Calculated properties

Within WC, Ag1 Au1 Pd2 Sb8 (space group I4/mmm, No. 139) (remark: doubtful: it includes the strain energy of another functional's geometry) is found to have an alloy formation enthalpy from the P4/mmm parent compounds PdAuSb$_{4}$ and PdAgSb$_{4}$ of 0.479 meV/atom.